Computed values

* the first intermediate in the aqueous cleavage of the B-O bond of BF2-OSi(OH)3 (a cluster model of borosilicate glass) by HF2⁻ with NH4⁺, 3 further explicit waters, etchant at 1 mol/L, its parts already together, associative path; at this point: adduct: ωB97M-V/SMD//B3LYP-D4 B-O Wiberg bond order (bond to the leaving group) 0.77, intrinsic atomic orbital charge on the central B 1.06 e, intrinsic atomic orbital charge on the leaving O -0.92 e
* CH$_{3}$N(CH)CH$_{3}$* → CH$_{3}$N(CH)CH$_{2}$* + H* on Al/Ru-terminated RuAl(110): RPBE//rev-vdW-DF2 (remark: not checked against measurements) reaction energy (each species adsorbed separately) -0.20 eV
* atomic H coadsorbed with a pre-existing CH$_{3}$CH(CH$_{3}$)O adlayer (3.6 nm⁻²) on Al-terminated Al$_{3}$Ti(110), slab area 1.4 × 10⁻¹⁴ cm² per cell: RPBE//rev-vdW-DF2 (remark: the same calculation in rev-vdW-DF2 missed its lab check on clean surfaces) formation energy (against H2(g)) -0.13 eV, change in adsorption energy from the clean surface (positive if weaker) -0.15 eV
* gaseous Ti(C9H20N3)2Cl2 (C9H20N3 has SMILES CCN=C([N-]C(C)(C)C)N(C)C), from the crystal with space group P21/c, 4 formula units per primitive cell, hypothetical packing copied from the Zr analogue, an ordered model of a disordered crystal: r²SCAN on an unrelaxed geometry taken from a crystal energy of the S = 1 state relative to the S = 0 state 194 kJ/mol
* wurtzite CdS (P63mc) with In on 2.78% of the Cd sites (5.5×10²⁰ cm⁻³), periodic array of neutral dopants, at the undoped r2SCAN+rVV10 lattice, no spin-orbit coupling: DFT (r2SCAN) (remark: not checked against measurements) Fermi level above the conduction band edge 0.909 eV
* zinc-blende ZnS, Li interstitial, in the energetically most favorable arrangement on its migration route: DFT (r2SCAN) (remark: not checked against measurements) isotropic principal value of the elastic dipole (positive if it expands the crystal) (charge +1, Fermi level at the valence band top) 5.5 eV
* the aqueous cleavage of the Si-O bond of Si(OH)3-OTi(OH)3 (a cluster model of a silicate of Ti) by water (helped by H3PO4), 3 further explicit waters, etchant at 1 mol/L, associative path: ωB97M-V/SMD//B3LYP-D4 (remark: this method missed its lab check; the metal has fewer neighbors than in many solids, so may react far more easily than its film; the metal may hold too few waters; forms with a further bridge, which can be much lower, were left out) gas-phase electronic part of the Gibbs energy barrier at 25 °C 123.6 kJ/mol, continuum solvation part of the Gibbs energy barrier at 25 °C -34.7 kJ/mol, zero-point part of the Gibbs energy barrier at 25 °C -5.7 kJ/mol, thermal enthalpy part of the Gibbs energy barrier at 25 °C -0.6 kJ/mol, entropic (-TΔS) part of the Gibbs energy barrier at 25 °C -1.2 kJ/mol
* charge-compensated Gd-doped tetragonal ZrO$_{2}$ (P42/nmc) with Gd on 12.5% of cation sites and vacancies on 3.12% of O sites, in-plane lattice fixed to the polar phase's (111) plane at -2% biaxial strain, most stable orientation of this phase, one Zr$_{28}$Gd$_{4}$O$_{62}$ special quasirandom structure: DFT-PBEsol (remark: the same calculation in r2SCAN+rVV10 missed its lab check) energy relative to the antipolar Pbca film -48.3 meV per formula unit
* gaseous ZrCl3(NH2), name: amidotrichlorozirconium: binary-encounter-Bethe (BEB) theory on G0W0 levels//ωB97X-D3(BJ) (remark: not checked against measurements) total electron-impact ionization cross section at 100 eV 16.6 Å², total electron-impact ionization cross section at 200 eV 12.9 Å², total electron-impact ionization cross section at 500 eV 7.46 Å², total electron-impact ionization cross section at 1000 eV 4.49 Å²
* aqueous reaction of water with the GaAs model cluster Ga(OH)$_{2}$(H$_{2}$O)-AsH$_{2}$ that breaks the Ga–As bond, +3 explicit H2O, pure H2O, hydrolysis: ωB97M-V/C-PCM//B3LYP-D4 (remark: this method missed its lab check; the change with temperature is unreliable; the metal has fewer neighbors than in many solids, so may react far more easily than its film; the metal may hold too few waters; ωB97M-V's barriers on metals are below measured ones) log10 of the Eyring rate per bond in s⁻¹ (80 °C, in pure water) -0.6, log10 of the Eyring rate per bond in s⁻¹ (160 °C, in pure water) 0.3
* rock-salt MgO, N replacing O, net magnetization 1 μB (q = +2), 2 μB (q = +1): hybrid DFT (HSE06) (remark: one charge is never the lowest (negative U)) transition level above valence band (+2/+1) 0.13 eV, transition level below conduction band (+2/+1) 6.41 eV
* ligand redistribution PtCl₂(CO)₂(g) + Ga(CH₃)₃(g) → Pt(CH₃)Cl(CO)₂(g) + Ga(CH₃)₂Cl(g): r²SCAN-D4//ωB97X-D3(BJ) (remark: not checked against measurements) reaction enthalpy at 298 K -85.0 kJ/mol